Within r²SCAN, the Sn–O complex (Sn_In–O_P) in indium phosphide (in the q = 0 charge state) is found to have a mean Bader charge on 3 In atoms at 2.7 Å from the defect centre of 1.01 e, a mean Bader charge on 3 P atoms at 3.6 Å from the defect centre of -0.85 e, a mean Bader charge on 5 P atoms at 4.1 Å from the defect centre of -0.83 e, a mean Bader charge on 5 In atoms at 4.5 Å from the defect centre of 0.82 e and a mean Bader charge on 3 P atoms at 4.8 Å from the defect centre of -0.82 e.